r2SCAN+rVV10 predicts that MnRbP in P4/nmm (for T = 300 K) has a Λ_median of heat-carrying phonons of 55 nm, a median heat-carrier speed of 2.2 km s⁻¹ and a median lifetime of the phonons responsible for heat conduction of 21 ps.